First-principles data

Zn3Sb2O6 (P21/c, #14)
functional: DFT (r2SCAN)
bulk modulus K: 24 GPa

Pd3Te4 (C2/m, #12)
functional: DFT (r2SCAN)
bulk modulus K: 79 GPa